Simulation summary

r2SCAN+rVV10 predicts that LiNbFeSn (F-43m) has an electron effective mass of 0.43 m_e.
HSE12s gives neutral v$_\text{Au}$ (14-fold site) in triclinic CaPd$_{2}$Au$_{10}$ (P$\bar{1}$, #2) (26-site supercell) a density of states within about 0.4 eV of the Fermi level of 0.261 states/eV per atom.
MACE-MPA-0 (machine-learned potential) predicts that O$_\text{C}$ (site 2 of 2) in monoclinic Zr$_{5}$C$_{4}$N (C2/m, #12) (1 out of 12) has a substitution energy of -4.14 eV.
r²SCAN predicts that tetragonal Pt$_{4}$Ni$_{3}$Ga (I4/mmm, #139) has a density of states within about 0.2 eV of the Fermi level of 0.823 states/eV per atom, a spin polarisation near the Fermi level of -60.58 % and a largest spin moment on one atom of 0.971 μB.
MACE-MPA-0 (machine-learned potential) gives monoclinic MnIrSi$_{2}$ (C2/m, #12) a shear modulus (Hill average) of 71.23 GPa, a Young's modulus (Hill average) of 194.2 GPa, an elastic constant C11 of 367.2 GPa, an elastic constant C12 of 206.2 GPa, an elastic constant C13 of 203.0 GPa and an elastic constant C33 of 241.5 GPa.
r2SCAN+SOC predicts that neutral v$_\text{Zn}$ (next to 2 Ni and 8 Zn) in triclinic HfNiZn$_{11}$ (P$\bar{1}$, #2) (26-site supercell, all Δμ = 0 relative to the elemental phases) has a formation energy of 1.05 eV.
MACE-MPA-0 (machine-learned potential) gives a neutral Co vacancy in TiNbCo6 (Fm-3m) (32-atom cell, from the pure elements) a formation energy of 1.79 eV.
PET-OMat-S (machine-learned potential) predicts that the (1 0 0) surface plane of orthorhombic MoCo$_{3}$ (Pmmn, #59) (film thickness 6.0 Å) has a surface energy of 2.56 J/m2.
GGA-PBEsol predicts that Cd substituting for In (site 3 of 3) in In6AlPSb6 (P1) (1 in 12) has a substitution energy of 0.49 eV.
r²SCAN gives hexagonal Hf$_{2}$Ni$_{12}$P$_{7}$ (P$\bar{6}$, #174) a lattice constant a of 8.929 Å and a lattice constant c of 3.550 Å.
r2SCAN+D3(BJ) gives a sheet of WMoS4 (Cm) (1 layer) an electron affinity of 4.17 eV.
HSE gives Eu substituting for Gd (site 2 of 3) in monoclinic Gd2O3 (C2/m) (1 in 12) a calculated gap between filled and empty levels of 3.359 eV, a net spin moment of the cell of 83 μB and a largest spin moment on one atom of 6.931 μB.
HSE gives the (10$\bar{1}$0) surface plane of trigonal Rh$_{2}$Au$_{3}$Zn$_{4}$ (P$\bar{3}$m1, #164) (film thickness 14.8 Å) (remark: doubtful: it includes the strain energy of another functional's geometry) a surface energy of 1.52 J/m2.
HSEsol predicts that neutral Cu$_\text{Ni}$ (6-fold site) in rhombohedral CuCo$_{3}$Ni$_{2}$S$_{8}$ (R3m, #160) (28-site supercell) has a density of states within about 0.4 eV of the Fermi level of 0.321 states/eV per atom.
HSE06+D3 predicts that a two-dimensional (2D) nanosheet of β-arsenic telluride (1 ML) has an ionization potential of 5.05 eV.
HSE predicts that Rh$_\text{W}$ in orthorhombic tungsten diphosphide (Cmc2$_{1}$, #36) (1 out of 12) has a density of states within about 0.4 eV of the Fermi level of 0.106 states/eV per atom.
r²SCAN gives neutral Au$_\text{Ti}$ in tetragonal TiPd$_{4}$Au$_{3}$ (I4/mmm, #139) (32-site supercell, all Δμ = 0 relative to the elemental phases) a formation energy of 1.76 eV.
r²SCAN predicts that SnGe5 (P3m1) has a calculated gap between filled and empty levels of 0.000 eV.
MACE-MPA-0 (machine-learned potential) predicts that the (11$\bar{2}$0) surface plane of rhombohedral MgPb$_{2}$Sn$_{2}$S$_{5}$ (R3m, #160) (film thickness 8.0 Å) has a surface energy of 0.14 J/m2.
GGA-PBEsol predicts that neutral v$_\text{Sn}$ (site 1 of 2) in a sheet of MgSn$_{3}$O$_{4}$ (32-site supercell) has a net spin moment of the cell of 2 μB and a largest spin moment on one atom of 0.120 μB.
r²SCAN gives monoclinic Cd$_{5}$Zn$_{3}$Se$_{8}$ (Cm, #8) a lattice constant a of 28.65 Å, a lattice constant b of 4.196 Å and a lattice constant c of 7.286 Å.
r²SCAN gives Si$_\text{Mg}$ in wolframite-type magnesium molybdate (P2/c, #13) (1 out of 4) a net spin moment of the cell of 2 μB.
r²SCAN predicts that neutral v$_\text{Al}$ (site 1 of 3) in rhombohedral GaAl$_{5}$Sb$_{6}$ (R3, #146) (48-site supercell) has a mean outward shift of the defect site's first shell of neighbours of -0.254 Å and a largest shift of a host atom of 0.295 Å.
BEEF-vdW predicts that a film with its surfaces parallel to the (010) planes of TiPd (film thickness ~11 Å, plane indexed on the ordered lattice, Au replacing the outermost Pd atoms) has a work function of 4.69 eV.
r²SCAN gives neutral v$_\text{N}$ in tetragonal BaPtN (P4$_{2}$/mmc, #131) (24-site supercell) a mean outward shift of the defect site's first shell of neighbours of -0.230 Å and a largest shift of a host atom of 0.230 Å.
HSE predicts that tetragonal YPdAl$_{5}$ (P4/mmm, #123) has a density of states within about 0.4 eV of the Fermi level of 0.256 states/eV per atom.
HSE gives the (1 0 0) surface plane of tetragonal Mg$_{2}$AuGaSe$_{4}$ (I$\bar{4}$2m, #121) (film thickness 8.9 Å) a mean distance to the nearest neighbour of 2.415 Å, a distance between the film's outermost nuclei of 9.257 Å and a shortest distance between two atoms of 2.325 Å.
r²SCAN gives neutral C$_\text{N}$ in tetragonal Zr$_{2}$Nb$_{2}$CN (P4mm, #99) (24-site supercell) a density of states within about 0.4 eV of the Fermi level of 0.637 states/eV per atom.
r²SCAN predicts that neutral N$_\text{i}$ in rhombohedral Pd$_{4}$GaAl$_{3}$ (R3, #146) (32-site supercell) has a density of states within about 0.4 eV of the Fermi level of 0.222 states/eV per atom.
GGA-PBEsol gives a film with its surfaces parallel to the (110) planes of HfFeRhAl (approx. thickness 9 Å, In instead of the outermost Al) a density of states within about 0.2 eV of the Fermi level of 0.763 states/eV per atom, a spin polarisation near the Fermi level of -49.79 % and a largest spin moment on one atom of 1.457 μB.
r²SCAN gives orthorhombic Pb$_{2}$SnS$_{3}$ (Pmmn, #59) a volume of 26.6 Å³/atom.
HSE12s gives the (11$\bar{2}$0) surface plane of rhombohedral Zr$_{2}$InN (R$\bar{3}$m, #166) (film thickness 9.8 Å) a work function of 3.30 eV.